DFT results

Compound & System & Theory & Remark & Segregation energy from its most stable site in bulk Mo (negative if bound) [eV] \\
\hline
F diffusion along the Σ9 (114)[1-10] symmetric tilt grain boundary in bcc Mo & - & PBEsol & the same calculation in r2SCAN missed its lab check & -2.67 \\
O diffusion along the coincidence interface of Mo(110) with N-terminated TiN(111) & matched at 14:13 surface cells, rotated by 0.8°, TiN strained by 0.2% and -2.7% & PBEsol & the same calculation in r2SCAN missed its lab check; an idealized interface & -1.88 \\